| Crystal | Space group | Case | Method | Remark | Result |
|---|---|---|---|---|---|
| PtNi3 | R-3m | (11-20) surface, 5.2 Å film | HSE06 | - | density of states within about 0.2 eV of the Fermi level 0.328 states/eV per atom; spin polarisation near the Fermi level -13.02 %; largest spin moment on one atom 1.181 μB |
| (100)-oriented Ti2Nb3Ru5 surface | C2/m, #12 | thickness t = 19.4 Å | HSE06 | - | density of states within about 0.2 eV of the Fermi level 0.478 states/eV per atom |
| (100)-oriented Ir3Cu4Al3 surface | P2/m, #10 | thickness t = 5.6 Å | r2SCAN+SOC | - | density of states within about 0.2 eV of the Fermi level 0.488 states/eV per atom |
| (001)-oriented Ti4In2C surface | I41/amd, #141 | thickness t = 12.7 Å | LDA | - | density of states within about 0.2 eV of the Fermi level 1.034 states/eV per atom |
| (100)-oriented NbRu5 surface | Cmmm, #65 | thickness t = 7.6 Å | PBEsol | doubtful: the average over energy may be far from the value at the Fermi level itself, and can even change the other way | density of states within about 0.2 eV of the Fermi level 1.412 states/eV per atom |
| MgNbCo2 | - | (110) film, about 9 Å thick, with Ir for the outermost Co | PBEsol | - | density of states within about 0.2 eV of the Fermi level 0.597 states/eV per atom |
| (100)-oriented Nb2Rh surface | I4/mcm, #140 | thickness t = 6.2 Å | PBEsol | - | density of states within about 0.2 eV of the Fermi level 1.379 states/eV per atom |
| (10-10)-oriented ScZn2 surface | P63/mmc, #194 | thickness t = 13.5 Å | HSE06 | - | density of states within about 0.2 eV of the Fermi level 0.515 states/eV per atom |
| (001)-oriented ScNbP surface | Pnma, #62 | thickness t = 12.3 Å | PBEsol | - | density of states within about 0.2 eV of the Fermi level 0.645 states/eV per atom |
| Cu4Zn3Al2 | P-3m1, #164 | - | LDA | - | density of states within about 0.2 eV of the Fermi level 0.170 states/eV per atom |
| (100)-oriented Hf4TiN5 surface | I4/m, #87 | thickness t = 7.0 Å | MS1 | - | density of states within about 0.2 eV of the Fermi level 0.418 states/eV per atom |
| (100)-oriented GeSiC surface | I-4m2, #119 | thickness t = 6.6 Å | HSE06 | - | density of states within about 0.2 eV of the Fermi level 0.140 states/eV per atom |
| (100)-oriented IrPdGe2 surface | Pmn21, #31 | thickness t = 7.3 Å | LDA | - | density of states within about 0.2 eV of the Fermi level 0.523 states/eV per atom |
| Fe4Rh5Zn | P4/mmm | (110) surface, 8.4 Å film | HSE06 | - | density of states within about 0.2 eV of the Fermi level 0.265 states/eV per atom; spin polarisation near the Fermi level -38.19 %; largest spin moment on one atom 3.692 μB |
| (110)-oriented VPd2Ag surface | P4/mmm, #123 | thickness t = 3.9 Å | PBEsol+SOC | - | density of states within about 0.2 eV of the Fermi level 0.967 states/eV per atom; largest spin moment on one atom 1.665 μB; largest orbital moment on one atom, in size 0.014 μB |
| (101)-oriented TiRh5Ga4 surface | P4/mmm, #123 | thickness t = 11.5 Å | r2SCAN+D3(BJ)-ATM | - | density of states within about 0.2 eV of the Fermi level 0.501 states/eV per atom |
| Cu2InSn | Pmmn | (100) surface, 8.1 Å film | rMS-RPBEl | doubtful | density of states within about 0.2 eV of the Fermi level 0.456 states/eV per atom |
| W4Mo4Cr | Fmmm | - | SG4 | - | density of states within about 0.2 eV of the Fermi level 0.601 states/eV per atom |
| La3Sb2S | P-3m1, #164 | - | BEEF-vdW | - | density of states within about 0.2 eV of the Fermi level 0.430 states/eV per atom |
| (11-20)-oriented BaHfAs2 surface | R-3m, #166 | thickness t = 6.0 Å | r2SCAN | - | density of states within about 0.2 eV of the Fermi level 0.529 states/eV per atom |
| (10-10)-oriented Sc2FeCo3 surface | P63/mmc, #194 | thickness t = 8.4 Å | PBEsol | - | density of states within about 0.2 eV of the Fermi level 1.212 states/eV per atom; spin polarisation near the Fermi level -48.49 %; largest spin moment on one atom 2.063 μB |
| Ag4Al3 | I4/mmm, #139 | - | r2SCAN+D4 | doubtful | density of states within about 0.2 eV of the Fermi level 0.246 states/eV per atom |
| (110)-oriented NbFeIrAl surface | F-43m, #216 | thickness t = 6.4 Å | HSE06 | - | density of states within about 0.2 eV of the Fermi level 0.395 states/eV per atom; spin polarisation near the Fermi level -9.56 %; largest spin moment on one atom 2.874 μB |
| Ba2AuCu | Amm2, #38 | - | r2SCAN+D3(BJ)-ATM | - | density of states within about 0.2 eV of the Fermi level 0.719 states/eV per atom; mean Fermi velocity 4.314 10⁵ m/s |
| SrPtAuSn2 | - | (100) thin film, roughly 9 angstroms thick, using the ordered phase's crystallographic axes | WC | doubtful | density of states within about 0.2 eV of the Fermi level 0.514 states/eV per atom |
| Pt2Pd3Cu | P4/mmm | (110) surface, 7.8 Å film | PBEsol | - | density of states within about 0.2 eV of the Fermi level 1.470 states/eV per atom |
| (10-10)-oriented MgLaPd surface | P-62m, #189 | thickness t = 19.8 Å | PBEsol | - | density of states within about 0.2 eV of the Fermi level 0.831 states/eV per atom |
| CaPtGe | Imm2, #44 | - | HSE06 | - | density of states within about 0.2 eV of the Fermi level 0.296 states/eV per atom |
| RhCo | P-3m1 | (10-10) surface, 11.3 Å film | PBEsol | - | density of states within about 0.2 eV of the Fermi level 1.387 states/eV per atom; spin polarisation near the Fermi level -24.58 %; largest spin moment on one atom 1.869 μB |
| (010)-oriented TaIr5 surface | Cmmm, #65 | thickness t = 11.6 Å | r2SCAN | - | density of states within about 0.2 eV of the Fermi level 0.862 states/eV per atom |
| CoGe2 | C2/m, #12 | - | r2SCAN+rVV10 | - | density of states within about 0.2 eV of the Fermi level 0.451 states/eV per atom |
| UAu2Al2 | Cmme | - | rVV10 | not the ground state | density of states within about 0.2 eV of the Fermi level 1.320 states/eV per atom; spin polarisation near the Fermi level 54.24 %; largest spin moment on one atom 2.297 μB |